DFT results

Compound, Space group, System, measured, Theory, Remark, Formation enthalpy [eV per atom]
Si5C2Ge3, R3m, -, -, GAM, doubtful: it includes the strain energy of another functional's geometry, 0.50
yttrium monocarbide, "P-6m2, no. 187", -, -, r²SCAN, -, 0.25
BaFScTe2, "P4/mmm, no. 123", -, -, PET-MAD-S 1.6 (machine-learned potential), -, -2.47
Hf2Mo, "C2/m, no. 12", -, -, SevenNet-l3i5 (machine-learned potential), doubtful: it relaxed to a cell whose proportions differ from the given one's by over 8%, -0.05
CoGdGe3, "I4mm, no. 107", -, -, r²SCAN, -, -0.48
CdHfNbC, P2/m, -, -, r²SCAN, -, -0.54
Co3Pt2Si5, "P4/mmm, no. 123", -, -, r²SCAN, -, -0.19
CoMn5, "Amm2, no. 38", -, -, DFT-LDA, -, -0.08
CuCo5, C2/m, -, -, GGA-PBEsol, -, 0.07
Al5RuTi4, "P4/mmm, no. 123", -, -, GGA-PBEsol, -, -0.44
CuIr2Zr3, "Cmmm, no. 65", -, -, HSE, doubtful: it includes the strain energy of another functional's geometry, -0.75
CoNiRuTa, "Pmmm, no. 47", -, -, r²SCAN, doubtful, -0.26
Al5AsGaSb5, "P1, no. 1", -, -, r2SCAN+D4+SOC, -, -0.28
potassium uranate, "Cmmm, no. 65", -, K2UO4 (I4/mmm): formation enthalpy -1921.3 kJ/mol (298 K), r2SCAN+D4, doubtful: it includes the strain energy of another functional's geometry, -2.79
F6FeNi, "R-3, no. 148", -, -, MS-PBEl, -, -1.87
Mg4O8PbSi, "P3m1, no. 156", -, -, rMS-RPBEl, -, -2.12
Cu2InNi2Sb, "P-6m2, no. 187", -, -, SOGGA, -, -0.08
Al4CuNi2, "R-3m, no. 166", -, -, DFT-LDA, doubtful: it includes the strain energy of another functional's geometry, -0.50
Pt3Ta, "Pm-3m, no. 221", -, -, HSE, -, -0.66
NbS4Te4W3, "Pm, no. 6", -, -, r2SCAN+D3(BJ), -, -0.57
Ge4SSeTe2, "R3m, no. 160", "R3m-ordered, unlike-pair fraction 30%", -, r²SCAN, -, -0.08
AgVZr2, "P4/mmm, no. 123", -, -, MACE-MPA-0 (machine-learned potential), -, 0.01
VO, F-43m, -, "VO (face-centred cubic, Fm-3m): formation enthalpy -431.8 kJ/mol (298 K)", r²SCAN, not the ground state, -1.96
Co3Ni3Pt2, "Pmmm, no. 47", -, -, r²SCAN, doubtful: it includes the strain energy of another functional's geometry, -0.10